{"compound": "amorphous SiO2 with 4.1 OH per nm²", "system": "surface O atom (bonded to Si, and to Zr of the adsorbate; 0.4 Å below the adsorbate-free surface's top heavy atom; one of 2 alike) beside the adsorbed product of the step O-H* + O-Zr(NMe2)3* → (O)2Zr(NMe2)2* + HNMe2 (earlier: Zr(NMe2)4 binds at O-H and loses NMe2 as HNMe2), coverage 0.69 per nm²", "method": "r2SCAN+rVV10", "remark": "one small patch, and a learned potential made the glass; the surface is metastable, as it has a lower form; the product may have lower forms", "d_O-Si [angstrom]": 1.60, "O–Zr bond length to the adsorbate [angstrom]": 2.03}